DFT results

Sn₃InPd₄Ba₂ (P4̄m2, #115), neutral In-on-Pd antisite defect (In_Pd) (site 3 of 3), supercell of 30 atoms | HSE06 hybrid DFT | density of electronic states g(E) within roughly 0.4 eV on either side of the Fermi level 0.456 states/eV per atom
VTi₃Si₂Ge₂ (Pmmm, #47), neutral vanadium-on-Ti antisite defect (site 2 of 3), supercell of 32 atoms | r2SCAN meta-GGA | mean outward relaxation of the nearest neighbours around the defect -0.033 angstrom | maximum host-atom displacement 0.043 angstrom